Computed values

calcium carbonate (P1̄, #2) was studied in r2SCAN, where its elastic modulus c24 equals -15.1 GPa, its elastic modulus c25 equals 1.4 GPa, its elastic modulus c26 equals 9.4 GPa, its elastic modulus c34 equals -10.2 GPa, its elastic modulus c35 equals 23.2 GPa and its elastic modulus c36 equals -3.9 GPa.
Within r2SCAN, YCu2GeSi (I4mm) is found to have an absorption cross section per particle volume (C_abs/V) for a small sphere immersed in water, 400 to 700 nm of 16 μm²/μm³ and an absorption cross section per particle volume (C_abs/V) for a small sphere immersed in water, 700 to 1350 nm of 5.9 μm²/μm³.